Simulation summary

Formula  Space group  System  measured  Functional  Remark  Result
BaAuGe  P213  Pt substituting for Au, 25% Pt  -  HISS  -  density of states within about 0.4 eV of the Fermi level 0.377 states/eV per atom
φ-Mn₃Al₁₀  -  manganese-site cobalt (CoMn), on 1 of 6 sublattice sites  -  DFT-HSE06  -  density of states within about 0.4 eV of the Fermi level 0.285 states/eV per atom; spin polarisation near the Fermi level -9.16 %; net spin moment of the cell 11.14 μB; largest spin moment on one atom 2.744 μB
RbAgGaF₆  C2  (100) slab, 11.5 Å thick  -  DFT-PBEsol  -  electron affinity 7.11 eV
Hf₅Zn  Cmmm  (010) slab, 19.4 Å thick  -  DFT-r2SCAN  -  work function 3.87 eV
BaIr2GaSn  P4/nmm  (100) surface, 4.4 Å film  -  r2SCAN+SOC  -  theoretical band gap 0.00 eV
zinc-blende aluminum arsenide  F-43m  -  band gap = 2.15 eV (zinc blende, 300 K, indirect)  DFT (LDA)  -  theoretical band gap 1.32 eV
RhTeBr  C2/m  nanosheet, 3-layer-thick film  -  HISS+SOC  -  theoretical band gap 1.99 eV
Cr8Rh  I4/mmm  (101) surface, 10.8 Å film  -  OFR2  -  density of states within about 0.2 eV of the Fermi level 1.076 states/eV per atom
Mg₄NiCu₂  R-3m  neutral magnesium-on-nickel antisite defect (MgNi), 28 atoms/cell  -  DFT-HSE06  -  density of states within about 0.4 eV of the Fermi level 0.295 states/eV per atom
SbTeCl  -  neutral antimony vacancy (VSb) in a sheet, 36 atoms/cell  -  LAK  doubtful  electron affinity 4.94 eV
SrMg₂Y  P4/mmm  (110) slab, 8.4 Å thick  -  DFT-HSE06  -  density of states within about 0.2 eV of the Fermi level 1.133 states/eV per atom
layered perovskite distrontium ruthenate  I4/mmm  oxygen-site nitrogen (NO) (next to 1 Ru), on 1 of 20 sublattice sites  -  DFT-r2SCAN  -  substitution energy 4.19 eV